Calculated properties

| crystal | space group | case | method | result |
|---|---|---|---|---|
| Ti2Pt2NiCuAl2 | P-4m2 | -1% uniaxial strain along [001] | MACE-MPA-0 (machine-learned potential) | strain energy per atom 0.091 meV/atom; applied uniaxial stress (σ > 0 for tension) -0.227 GPa |
| WPtCu | P4/nmm | -1% biaxial strain in the (110) plane | MACE-MPA-0 (machine-learned potential) | strain energy per atom 2.241 meV/atom; mean in-plane stress (negative in compression) -2.464 GPa |